X1-LSO | r2SCAN+rVV10 | crystallographic density D_x: 7.95 g/cc | energy relative to the most stable decomposition products: 11 meV per atom | cohesive energy: 7.19 eV/atom; vs lab value: Lu2SiO5 (C2/c): density 7.4 g/cm³ (298 K, Ce-activated)
CuFMgO4S (space group P-1) | an optimally tuned hybrid with spin-orbit coupling | calculated VBM–CBM gap: 6.30 eV